Simulation summary

crystal  system  method  remark  result
amorphous SiO₂ with 4.1 OH/nm²  band of the antisymmetric Si-O stretch of O bonded to two Si (one mode per cell) at the reacting site after the step O-H* + SiPh(OMe)3 → O-SiPh(OMe)2* + MeOH, 1.5 nm² cell  PBEsol  such values missed their lab check in r2SCAN+rVV10; one small patch, and a learned potential made the glass; the product may have lower forms  harmonic vibrational frequency 1004 cm-1
hydroxylated α-Al₂O₃(0001) with a bridging OH density of 15.3 nm⁻²  band of the O-H stretch of OH bonded to two Al (the lower in wavenumber of 2 such; one mode per cell) at the reacting site before the step O-H* + SiMe2(NMe2)2 → O-SiMe2(NMe2)* + HNMe2, 1.4 nm² cell  PBEsol  such values missed their lab check in r2SCAN+rVV10  harmonic vibrational frequency 3674 cm-1
otherwise H-covered Si(001)-2×1  band of the Ge-H stretch of GeH bonded to Cl and two Si (one mode per cell) at the reacting site before the step Cl* + H* → HCl(g) (with one atom from each of two neighbouring top atoms that aren't dimerised (GeH-Cl and GeH-H); each site atom also has an outer H), 2.4 nm² cell  rev-vdW-DF2  -  harmonic vibrational frequency 1973 cm-1
4H-SiC(0001) with each surface Si atom singly terminated by hydrogen  band of the Si-H stretch of SiH bonded to three C (the higher in wavenumber of 2 such; 2 modes per cell) at the reacting site after the step Si-H* + HfCl4 → Si-HfCl3* + HCl, 1.0 nm² cell  rev-vdW-DF2  the product may have lower forms  harmonic band position averaged over modes with intensities as weights 2172 cm-1